Calculated properties

With HISS, we obtain for ordered In0.6Al0.4P0.8As0.2 (010) (space group Imm2, #44) (4.1 Å film) an ionization potential of 5.90 eV. Calculations on the (11-20) surface of RaO (space group P63/mmc) (15.5 Å film) with r²SCAN yield an ionization potential of 2.07 eV. Calculations on the (010) surface of MgHgS2 (space group Cm) (9.4 Å film) with HISS (remark: doubtful: the cell's symmetry or starting geometry may have kept it from a lower structure) yield an ionization potential of 6.66 eV. Calculations on CaLa2HfO6 (010) (space group P2_1/c, #14) (11.9 Å film) with PBEsol yield an ionization potential of 5.37 eV. Calculations on a nanosheet of LiYI4 (space group P2/m, #10) (2 layers) with mTASK yield an ionization potential of 6.86 eV. With WC, we obtain for the (100) surface of SiGe (space group Pnnm) (11.1 Å film, hydrogen-capped) an ionization potential of 4.78 eV. Calculations on potassium hexafluorogermanate (110) (space group Fm-3m, #225) (11.6 Å film) with r2SCAN+rVV10 yield an ionization potential of 9.08 eV. With HSEsol, we obtain for Ca2WO5 (001) (space group C2, #5) (16.1 Å film) an ionization potential of 6.35 eV. With HSE06, we obtain for ordered Ga0.2Al0.8As0.4Sb0.6 (010) (space group Cm, #8) (4.2 Å film) an ionization potential of 5.72 eV. With HISS, we obtain for the (100) surface of Ag2S3 (space group Fdd2) (12.0 Å film) an ionization potential of 6.44 eV. Calculations on In2HfSiO7 (010) (space group Cm, #8) (13.2 Å film) with mBEEF yield an ionization potential of 7.24 eV. Calculations on Rb2PdCl3I (110) (space group Amm2, #38) (6.2 Å film) with r²SCAN yield an ionization potential of 5.48 eV. With r2SCAN+D4, we obtain for MgCd2STe2 (11-20) (space group P3m1, #156) (11.0 Å film) an ionization potential of 5.80 eV. Calculations on a Zn substitutional on Cd in a sheet of cadmium iodide (1 in 16) with optPBE-vdW yield an ionization potential of 6.53 eV. Calculations on a nanosheet of Al3B5N5P3 (space group Cm, #8) (2 layers) with mTASK (remark: doubtful) yield an ionization potential of 4.51 eV. Calculations on a nanosheet of ZrSn4S10 (space group C2/m, #12) (1 layer) with rVV10 yield an ionization potential of 6.76 eV. With PBEsol+D3, we obtain for a nanosheet of ordered Sr0.5Ca0.5I2 (space group P2/m, #10) (1 layer) an ionization potential of 6.83 eV. Calculations on a nanosheet of SnSSe (space group P6_3mc, #186) (1 layer) with LAK (remark: doubtful) yield an ionization potential of 6.79 eV. Calculations on In2AsBi (110) (space group I-42d, #122) (6.9 Å film) with r²SCAN yield an ionization potential of 4.64 eV. Calculations on ordered In0.5Ga0.25Al0.25Te (100) (space group C2, #5) (17.6 Å film) with HISS yield an ionization potential of 5.39 eV. With SG4, we obtain for CdSnGe2O6 (001) (space group C2/c, #15) (10.5 Å film) an ionization potential of 5.48 eV. Calculations on a nanosheet of cadmium chloride with HSE06 yield an ionization potential of 8.90 eV. Calculations on a nanosheet of ScTaS4 (space group P2/m, #10) (1 layer) with sX-LDA (remark: doubtful: this k-mesh is coarse for a metal) yield an ionization potential of 6.65 eV. With HSE06, we obtain for BaMgGe (110) (space group P2_13, #198) (15.3 Å film) an ionization potential of 2.62 eV. Calculations on ordered PbSnSe0.5Te1.5 (010) (space group C2/m, #12) (8.9 Å film) with HSE06 yield an ionization potential of 4.71 eV. Calculations on BeCuGaSe3 (010) (space group Cm, #8) (7.7 Å film) with PBEsol+U yield an ionization potential of 5.55 eV. Calculations on a nanosheet of CdCl2-type nickel dioxide (4 layers) with HSE12 yield an ionization potential of 9.96 eV. With r2SCAN+D3(BJ), we obtain for KInSbH (11-20) (space group R3m, #160) (13.6 Å film) an ionization potential of 4.11 eV. With LDA, we obtain for the (11-20) surface of CaCu2S2 (space group P-3m1) (3.8 Å film) an ionization potential of 4.32 eV. With HSE06, we obtain for a (11-20)-cut slab of Y2PtAs2 (about 8 Å thick (on the ordered crystal's own axes), with Ni for the outermost Pt) an ionization potential of 3.71 eV. Calculations on indium arsenate (110) (space group I4_1/amd, #141) (9.7 Å film) with HSEsol yield an ionization potential of 9.09 eV. Calculations on the (11-20) surface of RbNaTlBi (space group R3m) (5.3 Å film) with PBEsol yield an ionization potential of 2.43 eV.